Co/Si-terminated B20 CoSi(210) with a flat, clean surface, cut with its top layer 0.18 Å above the next (Co/Si) layer, termination variant 1, primitive surface cell | r2SCAN | relaxation of the top interlayer spacing (negative if it contracts) -13.0 %
non-crystalline In–Ga–Zn oxide with [In]:[Ga]:[Zn] = 1:4:1, O atom (bonded to 3 Ga and 1 Zn; 3.27 Å from the defect) at interstitial H (charge -1; as H on metal; nearest metals Ga at 1.6 Å, Zn at 2.5 Å, Ga at 2.7 Å, In at 2.9 Å and In at 3.3 Å) | r2SCAN (remark: not checked against measurements; a learned potential made the glass; usually not the lowest form at this charge; without the cell's charged background, about 0.2 eV higher per unit of positive charge; with the core hole its sign may differ) | initial-state O 1s binding-energy shift (relative to its element's mean in the defect-free film) 0.00 eV | initial-state O 1s binding-energy shift (relative to the same atom without the defect) -0.25 eV